At the DFT-r2SCAN level, a near-interface Ga vacancy with 3 added H in an amorphous SiO₂/amorphous InGaZnO₄ stack (2.6 angstroms inside the InGaZnO₄ (amorphous) from interface 1) (remark: one site in one model; one charge is only metastable; the glass itself may hold the carrier; the passivant doesn't stay bonded at the defect; includes a wider rearrangement of the stack; an unsure charge correction; the same calculation in HSE06 missed its lab check) shows a (+5/+2) charge transition level above the a-InGaZnO₄ VBM of -0.07 eV and a (+4/+2) charge transition level above the a-InGaZnO₄ VBM of -0.30 eV.
At the DFT-HSE06 level, nitrogen substituting for oxygen together with added hydrogen near the amorphous Al₂O₃/amorphous InGaZnO₄ interface (6.6 angstroms inside the InGaZnO₄ (amorphous) from interface 2) (remark: one site in one model; the glass itself may hold the carrier; the passivant doesn't stay bonded at the defect; includes a wider rearrangement of the stack; an unsure charge correction; its depth differs with its charge; this method missed its lab check) shows a (+6/0) charge transition level above the a-InGaZnO₄ VBM of 1.93 eV.